Computed values

compound, symmetry, case, method, remark, result
Al3Zr, I4/mmm, "free-standing 0.83 nm thick (101) film, D023 structure, 17 atomic layers, both faces Al-terminated and cut 0.49 Å above the next Al layer, 300 K, current along [010], by projection on atomic spheres", DFT (r2SCAN), -, fraction of the ballistic conductance carried by layer 7 from the top (Al) 1.3 %; fraction of the ballistic conductance carried by layer 8 from the top (Al) 2.1 %; fraction of the ballistic conductance carried by layer 9 from the top (Al) 1.3 %
BiSbTe3, No. 10, "substitutional Ge on the Sb site (Ge(Sb)), ordered alloy", DD-RSH-CAM, -, "closest germanium–tellurium distance, charge state -1 2.88 angstrom; magnitude of the Ge displacement from its lattice site for defect charge -1 0.03 angstrom"
near-interface O vacancy complexed with 2 H atoms at Al2O3/Ge(001), -, "depth 0.4 Å into a-Al2O3 above interface 1, the upper Ge(001) face", HISS, one site in one model; one charge is only metastable; the passivant doesn't stay bonded at the defect; the same calculation in HSE06 missed its lab check, thermodynamic charge-state transition energy (0/-1) from the top of the germanium valence band 2.39 eV; thermodynamic charge-state transition energy (0/-2) from the top of the germanium valence band 1.76 eV
niobium interstitial in amorphous W36Si14N50, -, "largest interstitial voids as initial sites, relaxed, arithmetic mean over sites", RPBE on r2SCAN geometries, not checked against measurements; a learned potential made the glass, dissolution energy relative to bulk Nb -0.63 eV
hydroxylated wurtzite ZnO(0001) (5.6 bridging OH/nm²), -, "surface O atom (bonded to H and Zn; accepting an H bond from O; 0.7 Å above the adsorbate-free surface's top heavy atom) beside reacted H2O2 (split into HO2 (on Zn) and H (on O)), adsorbate coverage of 0.92 per nm²", PBEsol ΔSCF on r2SCAN+rVV10 geometries, the slab has an unscreened polarization field; the slab's own field lowers the top's lines by roughly 0.2 eV against the substrate's; other products may be lower, "O 1s BE (vs. E_vac of the adsorbate-free surface, one-point calibration to experiment) 534.32 eV; O 1s BE shift from the substrate signal 0.80 eV"
aqueous cleavage of the Si-N bond of the silicon oxynitride cluster model Si(OSiH3)(NH2)2-NHSiH3 by HF with H3PO4, -, "1 M pre-complexed etchant, +3 explicit H2O, associative route", r2SCAN-D4/SMD//B3LYP-D4, "this method missed its lab check; probably overstates the barrier, as another protonated group would leave first; another of the molecules may react from a side branch more easily; ωB97M-V's Si-N barriers are far below those from measured etch rates", "overall free-energy barrier ΔG‡ (25 °C, largest climb from the reactants or any earlier minimum, even an off-pathway one) 77.8 kJ/mol; log10 of the pseudo-first-order Eyring rate constant per bond in s⁻¹ at 25 °C and 1 mol/L preassociated etchant -0.8"
Pd on W's site in amorphous W4N, -, mean over sites, PBEsol on r2SCAN geometries, not checked against measurements; a learned potential made the glass, substitutional defect formation energy (bulk Pd and bulk W reservoirs) 0.18 eV
the third transition state in the aqueous cleavage of the Si-Si bond of SiH(OH)2-SiH3 (a cluster model of silicon) by OH⁻ with N(CH3)4⁺, -, "3 further explicit waters, etchant at 1 mol/L, its parts already together, associative path; at this point: H transfer", B3LYP-D4/C-PCM, -, r(Si–Si_leaving) 4.158 angstrom; magnitude of the imaginary vibrational frequency 1105 1/cm